In2Ga6N7Sb (Pm), neutral Li interstitial, 32-atom cell, from the pure elements; SG4 (remark: doubtful: it includes the strain energy of another functional's geometry); formation energy -0.48 eV
Al4CoRh2 (#123), neutral Ar_i, relative to the pure elements, supercell of 28 atoms; PET-OMat-S (machine-learned potential); formation energy 4.02 eV
AuCu4 (C2/m), neutral Cu vacancy, 30-atom cell, Au-rich; MACE-MPA-0 (machine-learned potential); formation energy 0.79 eV
double perovskite Ba2IrLuO6, neutral V_Ba, relative to the pure elements, supercell of 30 atoms; PBEsol; formation energy 6.67 eV
Nb4W2RuCu (R-3m), neutral Nb vacancy (next to 3 Cu, 1 Ru and 4 W), 32-atom cell, from the pure elements; PBEsol; formation energy 3.37 eV
Al6CoCu2Ni3 (#38), neutral V_Ni (site 1 of 3), relative to the pure elements, supercell of 24 atoms; PBEsol; formation energy 1.32 eV
F6RaW (#166), neutral Li_i, relative to the pure elements, supercell of 24 atoms; r2SCAN; formation energy -0.69 eV
KNaS (#129), neutral V_K, relative to the pure elements, supercell of 24 atoms; SevenNet-l3i5 (machine-learned potential); formation energy 2.04 eV